Calculated properties

rVV10 predicts that a neutral missing Al atom in monoclinic SrAlNbO$_{5}$ [C2/c, No. 15] (32-site supercell, all Δμ = 0 relative to the elemental phases) (remark: doubtful: it includes the strain energy of another functional's geometry) has a formation energy of 12.00 eV.